| Compound | Case | Theory | Remark | q(EF = E_VBM), a-HfO2 [e] | q at EF = E_CBM of amorphous HfO2 [e] |
|---|---|---|---|---|---|
| O_i near the a-HfO2/a-SiO2 interface | 0.3 Å into the amorphous HfO2 from interface 2, bonded to 2 O at charge +2, bonded to 1 Hf + 1 Si at charge -2 | TASK | one site in one model; shallow levels aren't counted; includes a wider rearrangement of the stack; probably a metastable form; its depth differs with its charge | 1 | -2 |